Simulation summary

free-standing (011) slab of polar orthorhombic (Pca21) HfO2 with 8 cation layers, polarization along c, fluorine substituted for oxygen 2:1 on both surfaces, 3 O replaced per surface per 37 Å² cell
functional: r2SCAN+rVV10
remark: not checked against measurements; includes the effect of the field from its faces' net charge
excess stress per surface transverse to the 5.22 Å cell edge (positive values tensile): -1.54 N/m
magnitude of the shear component of the excess stress per face along the 5.22 Å axis: 0.08 N/m